Calculated properties

compound  case  theory  remark  result
gas-phase reaction AlMe2(SiH3) → AlMe(SiH3) + Me  -  ωB97M-V//PBE0-D3(BJ)  not checked against measurements  DH_298 (bond dissociation enthalpy) 346.3 kJ/mol; ΔG (298 K, 1 bar) 302 kJ/mol; ΔG (500 K, 1 bar) 270 kJ/mol; ΔG (700 K, 1 bar) 239 kJ/mol
gas-phase reaction Zr(MeCp)(OEt)3 → Zr(MeCp)(OEt)2 + OEt  -  ωB97M-V//PBE0-D3(BJ)  not checked against measurements  DH_298 (bond dissociation enthalpy) 442.4 kJ/mol; ΔG (298 K, 1 bar) 383 kJ/mol; ΔG (500 K, 1 bar) 340 kJ/mol; ΔG (700 K, 1 bar) 298 kJ/mol
gas-phase reaction TeMeBr → TeMe + Br  -  PBE0-D3(BJ)  spin-orbit coupling is treated only roughly  DH_298 (bond dissociation enthalpy) 216.0 kJ/mol; reaction entropy change at 298 K, 1 bar 112 J/(mol K)
gas-phase reaction RuCpMe(CO)2 → RuMe(CO)2 + Cp  -  CCSD(T)//PBE0-D3(BJ)  not checked against measurements  DH_298 (bond dissociation enthalpy) 445.4 kJ/mol
gas-phase reaction InF3(CO) → InF3 + CO  -  r2SCAN-D4//PBE0-D3(BJ)  this method missed its lab check  DH_298 (bond dissociation enthalpy) 48.0 kJ/mol
gas-phase reaction MoF(OH)4 → Mo(OH)4 + F  -  PBE0-D3(BJ)  -  DH_298 (bond dissociation enthalpy) 440.9 kJ/mol; reaction entropy change at 298 K, 1 bar 156 J/(mol K)
gas-phase reaction InEtCl2 → InEtCl + Cl  -  r2SCAN-D4//PBE0-D3(BJ)  not checked against measurements  DH_298 (bond dissociation enthalpy) 372.6 kJ/mol
gas-phase reaction Co(MeCp)(C4H6) → Co(C4H6) + MeCp  C4H6: butadiene  ωB97M(2)//PBE0-D3(BJ)  not checked against measurements; far from the other functionals; a ground state's spin is unsure  DH_298 (bond dissociation enthalpy) 596.9 kJ/mol